First-principles data

Within DFT-r2SCAN, Y2Ir2Zn [#71] is found to have an average volume per atom of 20.0 Å3/atom.
Ag4SiGeS2Te4 [#8] ((1+1) SL) was studied in DFT-HSE06, where its average distance from Ge to its 4 nearest neighbors equals 2.459 Å and its average distance from Si to its 4 nearest neighbors equals 2.350 Å.
Within PET-OMAD-S (machine-learned potential), HfZrGe2Se8 [#82] is found to have an average volume per atom of 22.3 Å3/atom.
zinc-blende CdSe [F-43m] was studied in Stillinger-Weber (force field), where its isotropic shear modulus μ (Hill approximation) equals 31.25 GPa, its polycrystalline Young's modulus (Hill) equals 78.48 GPa, its stiffness matrix element C11 equals 87.50 GPa, its stiffness matrix element C12 equals 36.53 GPa, its stiffness matrix element C44 equals 35.82 GPa and its Poisson's ratio ν_H in the Hill approximation equals 0.256. As measured, CdSe (F-43m) has a Young's modulus of 53 GPa (film, on GaSb (211)B substrate, nanoindentation). As measured, CdSe (P63mc) has a shear modulus of 15.3 GPa and a Poisson's ratio of 0.37.
AgAlGaS3Br [#8] ((1+1) SL) was studied in DFT (LDA) (remark: doubtful: it includes the strain energy of another functional's geometry), where its E_form equals -0.84 eV atom⁻¹.
CsRbMgCdSb2 [#25] ((1+1) SL) was studied in r²SCAN+rVV10, where its theoretical VBM–CBM gap equals 0.53 eV.
Within DFT (LDA), a sheet of Ta2CSeTe (two layers, parallel, Te over C) is found to have a density of electronic states g(E) within roughly 0.2 eV on either side of the Fermi level of 0.171 states/eV per atom and an interlayer binding energy E_b of the two sheets of 0.196 J m⁻².
CoCuF4 [P-421m] (2 + 2 superlattice) was studied in PBEsol+DMFT, where its largest lasting magnetic moment of any d shell in the paramagnetic regime equals 2.909 Bohr magnetons and its maximum equal-time d-shell moment equals 2.924 Bohr magnetons.